Si(100)-(2×1), with one NH2 and one H on each dimer, and every NH2 on the same side of the row, band of the Mo-Cl stretch of Cl bonded to Mo (mixed with the wag of NH2 bonded to Si; 2 modes per cell) at the reacting site after the step N-H* + MoO2Cl2 → N-MoO2Cl* + HCl, 1.2 nm² cell by r2SCAN+rVV10 (remark: the product may have lower forms) → intensity-weighted band centre (harmonic) 420 cm^-1
quartz (SiO2) [P3221], hydrogen at an interstitial site complexed with a carbon-for-silicon substitution (H_i–C_Si), charge +1, C1 symmetry, local vibrational mode: the 3rd highest of 6 by DFT (r2SCAN) (remark: its lab check passed, but had no case like this) → harmonic vibrational wavenumber 1503 cm^-1, ω_harm (¹²C → ¹³C at the defect's C) 1465 cm^-1